Computed values

V6Sr8O19 (C2) | r²SCAN+U and HSE06 | wavenumber of the highest-lying longitudinal polar phonon: 879 cm⁻¹
MnBa2O3 (C2/c) | r²SCAN+U and HSE06 | wavenumber of the highest-lying longitudinal polar phonon: 612 cm⁻¹